Ru on Ga's site in GaAlSb2 (P-4m2) (an ordered alloy) was studied in HSE, where its nearest-neighbour Ru–Sb distance, charge state -2 equals 2.60 angstrom and its Ru dopant offset from the lattice site at q = -2 equals 0.01 angstrom.